According to r²SCAN, Co on Zn's site in zinc-blende ZnS [F-43m] (net spin 3 μB at charge 0 and 2 μB at charge -1) (remark: such barriers missed their lab check, and real ones can be far lower) has a classical electron capture barrier at charge 0 from the configuration coordinate diagram of 0.03 eV and an electron capture barrier from Marcus theory (initial charge state 0) of 0.02 eV.
According to r2SCAN+rVV10, the band of the Si-O stretch of OH bonded to Si (the lower in wavenumber of 2 such; one mode per cell) at the reacting site before the step O-H* + O-Si(nPr)Cl2* → (O)2Si(nPr)Cl* + HCl (earlier: Si(nPr)Cl3 binds at O-H and loses Cl as HCl) on amorphous SiO2 with 4.1 OH per nm² (1.5 nm² cell) (remark: one small patch, and a learned potential made the glass) has an average length of the stretching bonds of 1.629 Å and a Cartesian interatomic force constant along the bond of 25.8 eV/Å².
At the optB88-vdW//rev-vdW-DF2 level, Cl transfer to the surface (TaCl5* → TaCl4* + Cl*) on the Al-terminated Al3Ta(110) slab with a preadsorbed H layer of 17.2 atoms nm⁻² (1.4 nm² cell) (remark: the same calculation in rev-vdW-DF2 missed its lab check on clean surfaces' barriers; the surface itself rearranges; it may split as it lands; the search may have missed a lower arrangement of the layer; may include a further rebuilding of the surface) shows a transition-state energy relative to the adsorbed reactant of 0.09 eV.
According to LAK on r2SCAN geometries, an O atom (bonded to 2 In and 2 Zn; 2.92 Å from the defect) at an O vacancy holding one H (charge -1; as H on metal; the missing O was bonded to 3 In; nearest metals In at 1.9 Å, In at 2.2 Å, In at 2.2 Å, Zn at 3.5 Å and Zn at 3.5 Å) in a-In–Ga–Zn–O with cation ratio In:Ga:Zn = 3:1:2 (remark: such values missed their lab check; a learned potential made the glass; it may ionize in a larger cell; metals trap two of the electrons, and in HSE06 such forms are almost never as stable as charge +1; includes a lasting rearrangement of the glass; the sign means little, as η is near 1) has a ¹⁷O quadrupole coupling C_Q (eQV_zz/h) of 2.29 MHz.
At the ωB97M-V/SMD//B3LYP-D4 level, the third intermediate in the aqueous cleavage of the Si-Si bond of SiF3-SiF3 (a cluster model of silicon) by water (3 further explicit waters, in pure water, associative path; at this point: with the bond broken and a new group on the center) shows an IAO charge on the central Si atom of 2.12 e, an IAO partial charge of the leaving silicon atom of 0.97 e and a new-bond Si–O Wiberg index of 0.86.
At the PBEsol on HSE06 geometries level, Hf replacing Al paired with Hf replacing Al in sapphire (Al2O3) (charge -1, spin 1/2, about Ci symmetry, nucleus: O with 3 Al at 1.83 to 2.11 Å and 1 Hf at 2.13 Å, 2.13 Å from the atom with the most spin, mean of 2 alike) shows an isotropic hyperfine interaction with the oxygen-17 nucleus of -3.32 MHz, an electron–nuclear dipolar coupling constant T for ¹⁷O (A∥ = A_iso + 2T) of -4.17 MHz, a ¹⁷O quadrupolar coupling constant CQ of 2.59 MHz and a N↑ − N↓ in the atom's Voronoi cell of 0.050 electrons.
At the rev-vdW-DF2 level, the surface step Si3H8* + I* → SiH3SiH2SiH2* + HI* on the Si-terminated TaSi2(10-12) surface carrying 6.5 preadsorbed I per nm² (1.53 nm² cell) (remark: the barrier may be too high, as the path starts above the reactants' lowest state; the surface itself rearranges; the layer rearranges into a higher form than its reference, and a lower one may exist; the search may have missed a lower arrangement of the layer; a lower path, on which other bonds change too, may exist) shows a d(Si–H) at the transition state for the bond being cleaved of 1.95 Å, a H–I distance in the transition state, forming bond of 1.81 Å, an absolute value of the transition-state imaginary frequency, frozen slab of 479 1/cm, a net QTAIM charge on the adsorbate in the transition state of -0.30 e and an E_ZPE(TS) − E_ZPE(IS) of -0.15 eV.
According to PBEsol ΔSCF on r2SCAN+rVV10 geometries, a C atom (bonded to 3 H and Si; one of 3 alike) of intact adsorbed SiMe3Cl on Si0.5Ge0.5(100)-p(2×2) (clean, asymmetric-dimer model) (coverage 0.82 per nm²) (remark: not checked against measurements; one random arrangement of the alloy; at best metastable, as a reacted form is lower) has a C 1s CLS (ref.: C bonded to 3 H and 1 Si in gas-phase TMSCl) of -0.52 eV.